AlI₄* → AlI₃* + I* on the Al-terminated Al₃Ti(110) surface
functional: rev-vdW-DF2
aluminum-iodine distance in the activated complex (bond being broken): 2.74 angstrom
modulus of the imaginary harmonic frequency of the transition structure on a rigid slab: 61 cm⁻¹
q_ads(TS), net Bader charge: -1.00 e
ZPE(TS) − ZPE(reactant state): -0.02 eV

wurtzite GaN alloyed with Ca and Nb at 8.33% and 4.17% of the cation sites, respectively, fully relaxed, single Ga₄₂Ca₄Nb₂N₄₈ SQS
functional: r2SCAN+rVV10
remark: not checked against measurements
electromechanical coupling coefficient k_t²: 3.1 %

entrance-channel complex of the gas-phase TiF₄ + GeH₃ → TiF₃ + GeH₃F abstraction, calculated as a doublet
functional: ωB97X-D3(BJ)
relative entropy at 298 K and 1 bar (vs. separated reactants): -117.4 J/(mol K)
r_Ti–Ge (extra reactant–reactant bond): 3.16 angstrom
Mayer bond order of the additional Ti–Ge bond between the two reactants: 0.25
q_Hirshfeld (first reactant fragment): -0.14 e
spin density summed over the first reactant's atoms: 0.23

amorphous indium gallium oxide with an atomic In:Ga ratio of 1:1, O atom (bonded to 1 In and 2 Ga; 3.42 Å from the defect) at an O vacancy (charge +2; the missing O was bonded to 1 In and 2 Ga; nearest metals Ga at 2.2 Å, Ga at 2.3 Å, In at 2.5 Å, Ga at 2.8 Å and Ga at 3.6 Å)
functional: r2SCAN
remark: such values missed their lab check; a learned potential made the glass
¹⁷O quadrupole coupling constant (C_Q): 5.82 MHz
EFG asymmetry parameter η: 0.17

a-InGaZnO (In:Ga:Zn = 1:3:2), O atom (neighbours Ga at 1.83 Å (which has 4 O), Ga at 1.83 Å (4 O), Zn at 1.92 Å (4 O)), defect-free, melt-quenched sample 8, broadened by 1 eV, energy scale aligned to the experimental peak of ZnO
functional: r2SCAN with half a core hole
remark: such values missed their lab check; a learned potential made the glass
O K-edge onset energy (σ = 0.25 Mb): 533.12 eV
intensity-weighted mean energy of the O K-edge absorption (528–548 eV): 539.20 eV
O K-edge XAS peak position (1st of 2 peaks): 537.6 eV
O K-edge XAS peak position (peak 2 of 2): 544.9 eV

NH₂ adsorbed on θ-CuAl₂(101) (Al/Cu-terminated)
functional: RPBE//rev-vdW-DF2
remark: the same calculation in rev-vdW-DF2 missed its lab check
energy of formation from NH₃(g) and H₂(g): -0.57 eV

ordered Hf₀.₅Zr₀.₅O₂ [P2₁, no. 4], Pt_Hf, ordered compound, μi set to the pure elements
functional: r2SCAN with HSE06 band edges
remark: not checked against measurements
defect formation energy at mid-gap: 10.67 eV
favored charge state for the Fermi level at the gap center: -1 e

reaction Mo(CH2CHCH2)Cp(CO)2* + O* → MoCp(CO)2* + CH2CH(CH2)O* on Mo(321)
functional: harmonic transition-state theory on optB88-vdW//rev-vdW-DF2
remark: the same calculation in rev-vdW-DF2 missed its lab check on barriers; an adsorbate's ring lies on the surface, and has nearly left its metal; the path may rise further; the barrier may be far too high, as the path may not begin at the reactant's lowest pose; only an estimate, as no saddle converged
log10 of the forward reaction rate per site in s⁻¹ at unit coverages and 200 °C: -4.0
log10 of the forward reaction rate per site in s⁻¹ at unit coverages and 300 °C: -0.9
log10 of the forward reaction rate per site in s⁻¹ at unit coverages and 400 °C: 1.2

a bilayer of GaSe-type Ga2SSe (Se-Ga-Ga-S from the bottom) on GaS in AbbA AccA stacking, sites lettered from the bottom, anions in capitals, strained to a common lattice
functional: optB86b-vdW
remark: not checked against measurements; sensitive to the choice of valence shells
energy vs. the AbbA BaaB stacking: 62.33 meV per unit cell
interlayer spacing d (between the facing atomic planes): 3.789 angstrom

amorphous indium gallium oxide with an atomic In:Ga ratio of 1:5, O atom (bonded to 3 Ga; 3.64 Å from the defect) at interstitial H (charge +1; as a hydroxyl; nearest metals Ga at 2.3 Å, Ga at 2.5 Å, Ga at 2.6 Å, Ga at 3.0 Å and Ga at 3.2 Å)
functional: LAK on r2SCAN geometries
remark: such values missed their lab check; a learned potential made the glass
¹⁷O quadrupole coupling constant (C_Q): 5.75 MHz

gaseous TaCl3(OiPr)2, name: trichlorodiisopropoxotantalum
functional: binary-encounter-Bethe (BEB) theory on Hartree-Fock orbitals with an ωB97M-V threshold
remark: not checked against measurements
σ_ion (total, electron impact, 12 eV): 0.224 Å²
σ_ion (total, electron impact, 15 eV): 2.43 Å²
σ_ion (total, electron impact, 20 eV): 9.03 Å²
σ_ion (total, electron impact, 30 eV): 19.0 Å²
σ_ion (total, electron impact, 50 eV): 27.9 Å²
σ_ion (total, electron impact, 70 eV): 30.1 Å²

NbSi₂ [P6₂22, no. 180], Mnᵢ
functional: PBEsol on r2SCAN geometries
remark: not checked against measurements
E_sol(Mn) vs. bulk Mn: 1.88 eV

reaction Zr(MeCp)2* + H* → Zr(MeCp)* + MeCpH* on Al-terminated D023-ZrAl3(110), MeCpH: 1-methylcyclopentadiene
functional: RPBE//rev-vdW-DF2
remark: the saddle is only one stage's, and another may be higher; DFT didn't follow the whole path; an earlier saddle may be higher
ΔE‡ from the separately adsorbed reactants: 0.80 eV

zinc-blende Si₀.₅Ge₀.₅ [F4̄3m, no. 216], Sn_Ge–Fᵢ center, an ordered alloy, charge +1, C1 but nearly Cs symmetry, local vibrational mode: the highest of 5 found about its light atoms, mainly a stretch of Si-F
functional: r2SCAN
remark: the defect has a further local mode, which wasn't calculated
proportion of the vibrational mode's kinetic energy localised on the fluorine of the defect: 0.67
kinetic energy fraction of the mode localized on a Si neighbor at 1.68 Å from the defect F: 0.33
angle between ⟨111⟩ and the displacement of the defect F atom: 10 degrees

hexagonal La₂O₃, Hf_La–N_O center, minimum-energy configuration at every charge state
functional: r2SCAN
remark: not checked against measurements
relaxation volume in charge state 0: -2.9 Å^3
rate of change of formation energy with (001) in-plane biaxial tensile strain at charge 0: 89 meV/%
dE_f/dε (uniaxial stress ∥ [100], tensile ε > 0, q = 0): 17 meV/%

three-coordinated Si defect (2 × Si, 1 × O neighbors) near the interface of Si(001) with SiO₂, 1.2 Å into the Si from interface 1, total charge 0, reaction: Si-H + HCl → Si-Cl + H2
functional: r2SCAN
remark: one path at one site in one model; the reactants have a lower arrangement; only H's modes are counted; not checked against measurements
forward-barrier shift from zero-point motion with hydrogen: -0.059 eV
ZPE correction to the forward barrier (D): -0.042 eV
zero-point energy correction to the reverse barrier for hydrogen: 0.065 eV
ΔZPE of the reverse barrier with deuterium: 0.046 eV
ZPE correction to ΔE_rxn with ordinary hydrogen (protium): -0.124 eV
reaction-energy shift from zero-point motion for ²H: -0.088 eV